Computed values

With r2SCAN, we obtain for one fluorine atom introduced into the amorphous Ta₃₆Si₁₄N₅₀ structure (average over structural realizations) (remark: not checked against measurements; a cell of the glass isn't fully settled; the settled glass's own saddles weren't calculated, which makes the barrier unsure; a most stable site has a host atom moved to another place, and a lower one may have been missed; a learned potential made the glass) a ZPE correction to the diffusion activation energy of 0.00 eV.